Compound	Symmetry	Case	Method	E_vac − E_F [eV]
orthorhombic AgMg2Eu	Cmcm	(112) slab	r2SCAN	3.41
orthorhombic TaZr3Si2	Fmm2	(110) slab	r2SCAN	3.43
Ti2Ge	I4/mcm	(112) surface	r2SCAN	3.79
LaSnH	Cmcm	(041) surface	r2SCAN	3.48